We ran r2SCAN+SOC on Al2AuPtLa in P4/nmm, tetragonal (remark: doubtful: it includes the strain energy of another functional's geometry) and found that its enthalpy of formation is -1.03 eV atom⁻¹.
When the (11-20) surface of BaMg2Au in R3m (7.2 Å film) is calculated with AM05, the electron work function is 1.61 eV.